We ran r2SCAN meta-GGA on a freestanding nanowire (growth direction [100], diameter 1.5 nm) of Os2Al3 (I4/mmm, No. 139) (40 atoms per repeat, as Al24Os16, 300 K, current along the wire) (remark: not checked against measurements; magnetic here, unlike the bulk, perhaps spuriously; functionals differ widely on its moments; its moments gain little, and may vanish with more k-points) and found that its ballistic conductance G_b with E_F shifted by -0.2 eV is 14.9 G₀, its ballistic conductance G_b with E_F shifted by -0.1 eV is 14.5 G₀, its ballistic conductance G_b with E_F shifted by +0.1 eV is 11.8 G₀ and its ballistic conductance G_b with E_F shifted by +0.2 eV is 12.4 G₀.
We ran r2SCAN meta-GGA on a freestanding nanowire (growth direction [0001], diameter 1.34 nm) of TaN (P-6m2, No. 187) (38 atoms per repeat, as Ta19N19, 300 K, current along the wire) (remark: not checked against measurements; a lower magnetic state may have been missed; magnetic here, unlike the bulk, perhaps spuriously) and found that its conductance in the ballistic limit is 5.01 G₀, its Sharvin conductance per unit cross section G_Sh/A is 0.274 ×10¹⁵ S/m², its ballistic conductance per unit area relative to bulk is 11.6, its CRTA conductivity divided by the bulk value at identical τ is 11.5 and its majority-spin ballistic conductance fraction G_maj/(G_maj + G_min) is 52 %.
We ran r2SCAN meta-GGA on a freestanding nanowire (growth direction [2-1-10], diameter 0.59 nm) of NbSi2 (P6222, No. 180) (9 atoms per repeat, as Nb3Si6, 300 K, current along the wire) (remark: not checked against measurements; partly reconstructed from the ideal cut; magnetic here, unlike the bulk, perhaps spuriously; functionals differ widely on its moments; another spin state competes) and found that its conductance in the ballistic limit is 2.09 G₀, its Sharvin conductance per unit cross section G_Sh/A is 0.590 ×10¹⁵ S/m², its ballistic conductance per unit area relative to bulk is 1.65, its CRTA conductivity divided by the bulk value at identical τ is 1.82 and its majority-spin ballistic conductance fraction G_maj/(G_maj + G_min) is 51 %.
When a freestanding nanowire (growth direction [2-1-10], diameter 0.49 nm) of Pt2Al3 (P-3m1, No. 164) (5 atoms per repeat, as Al3Pt2, 300 K, current along the wire) is calculated with r2SCAN meta-GGA (remark: not checked against measurements; partly reconstructed from the ideal cut), the conductance in the ballistic limit is 3.00 G₀, the Sharvin conductance per unit cross section G_Sh/A is 1.23 ×10¹⁵ S/m², the ballistic conductance per unit area relative to bulk is 2.54 and the CRTA conductivity divided by the bulk value at identical τ is 2.72.
We ran PBEsol on rescaled r2SCAN geometries on a free-standing 1.33 nm diameter [010] nanowire of IrSi (Pnma) (32 atoms per repeat, as Ir16Si16, 300 K, current along the wire) (remark: not checked against measurements) and found that its conductance in the ballistic limit is 11.5 G₀, its Sharvin conductance per unit cross section G_Sh/A is 0.643 ×10¹⁵ S/m², its ballistic conductance per unit area relative to bulk is 0.927 and its CRTA conductivity divided by the bulk value at identical τ is 0.601.
We ran PBEsol + non-self-consistent spin-orbit coupling on rescaled r2SCAN geometries on a freestanding nanowire (growth direction [110], diameter 0.97 nm) of Al3Hf (I4/mmm, No. 139) (D022 structure, 24 atoms per repeat, as Al18Hf6, 300 K, current along the wire) (remark: not checked against measurements) and found that its ballistic conductance G_b with E_F shifted by -0.2 eV is 2.67 G₀, its ballistic conductance G_b with E_F shifted by -0.1 eV is 3.40 G₀, its ballistic conductance G_b with E_F shifted by +0.1 eV is 4.02 G₀ and its ballistic conductance G_b with E_F shifted by +0.2 eV is 3.85 G₀.
We ran RPBE on rescaled r2SCAN geometries on a freestanding nanowire (growth direction [0001], diameter 0.43 nm) of WC (P-6m2, No. 187) (4 atoms per repeat, as W2C2, 300 K, current along the wire) (remark: not checked against measurements; partly reconstructed from the ideal cut; a lower magnetic state may have been missed; another spin state competes) and found that its conductance in the ballistic limit is 2.95 G₀, its Sharvin conductance per unit cross section G_Sh/A is 1.53 ×10¹⁵ S/m², its ballistic conductance per unit area relative to bulk is 6.70, its CRTA conductivity divided by the bulk value at identical τ is 7.97 and its majority-spin ballistic conductance fraction G_maj/(G_maj + G_min) is 55 %.
When a freestanding nanowire (growth direction [100], diameter 2.53 nm) of Al3Sc (Pm-3m, No. 221) (120 atoms per repeat, as Al90Sc30, 300 K, current along the wire) is calculated with RPBE on rescaled r2SCAN geometries (remark: not checked against measurements), the conductance in the ballistic limit is 23.8 G₀, the Sharvin conductance per unit cross section G_Sh/A is 0.360 ×10¹⁵ S/m², the ballistic conductance per unit area relative to bulk is 0.627 and the CRTA conductivity divided by the bulk value at identical τ is 0.361.